Simulation summary

Y2CoGa (Amm2)
functional: r²SCAN+SOC
Co orbital moment for magnetization along the a axis: 0.077 Bohr magnetons

KAuZrS3 (P21/m)
functional: r2SCAN meta-GGA
principal EFG component Vzz at the Au site: 24.0 ×10²¹ V/m²
Au quadrupolar asymmetry parameter ηQ: 0.12